{"compound": "Ba2ZrPbO6", "space_group": "P4/mmm", "system": "P4/mmm order with 33% unlike pairs", "method": "HSE06@PBE", "calculated electronic band gap [eV]": 1.29}
{"compound": "WGe2", "space_group": "I4/mmm", "system": "on the lattice of WSi2", "method": "GGA-PBE", "avg. NN distance r_NN [Å]": 2.604, "mean bond length between the Ge site and its 10 nearest neighbours [Å]": 2.633}
{"compound": "MgAl", "space_group": "#166", "system": "ε_[11̄00] = -1%, uniaxial", "method": "GGA-PBEsol", "unit cell dimension c [Å]": 14.43, "D_calc [g/cm^3]": 2.234, "avg. NN distance r_NN [Å]": 2.966, "shortest Mg–neighbor distance in the first coordination shell [Å]": 2.966, "distance from magnesium to the furthest atom in its first coordination sphere [Å]": 3.046, "mean transverse normal strain [%]": 0.273}
{"compound": "ScGa₂AlO₆", "space_group": "#8", "method": "GGA-PBEsol", "remark": "without LO-TO splitting", "highest phonon wavenumber at q = 0 (without LO–TO splitting) [cm^-1]": 742}
{"compound": "SbBP₂", "space_group": "#156", "method": "DFT-LDA", "E_f [eV atom⁻¹]": 0.22}
{"compound": "LaGd₃O₆", "space_group": "#6", "method": "r2SCAN meta-GGA", "maximum atom-resolved spin moment [Bohr magnetons]": 6.848}
{"compound": "3R-tantalum diselenide", "method": "r²SCAN+rVV10", "remark": "doubtful: it includes the strain energy of another functional's geometry", "E_f [eV atom⁻¹]": -0.92}
{"compound": "CdSn₂ZnO₄", "space_group": "#107", "system": "at the lattice parameters of MgSn₂ZnO₄", "method": "PBE+D3", "remark": "doubtful", "directional harmonic mean hole mass ⟨1/m_h*⟩⁻¹ [m_e]": 1.140}
{"compound": "TaMoS4", "space_group": "P-6m2", "system": "-2% biaxial strain in the (0001) plane", "method": "PBE+D3(BJ)", "cell volume per atom [Å3/atom]": 17.4}
{"compound": "ordered Ga₀.₅Al₀.₅As", "space_group": "#8", "system": "ordered Cm structure", "method": "GGA-PBE", "E_f [eV atom⁻¹]": -0.42}
{"compound": "Ca₂VO₃F", "space_group": "#129", "method": "r2SCAN meta-GGA", "maximum atom-resolved spin moment [Bohr magnetons]": 1.700}
{"compound": "ordered Sn₀.₇₅Si₀.₂₅C", "space_group": "#215", "method": "r2SCAN meta-GGA", "directional harmonic mean hole mass ⟨1/m_h*⟩⁻¹ [m_e]": 0.503}